DFT results

Compound	Space group	Method	Remark	Theoretical density [g/cm³]
Sc4FeRu	P4/mmm	r²SCAN	-	4.76
La2YAu3	Cmmm	r²SCAN	-	10.4
La2Rh4GeAs3	P-4m2	r²SCAN	-	8.83
Pd5Au4Bi	P4/mmm	r²SCAN	elastically unstable	14.8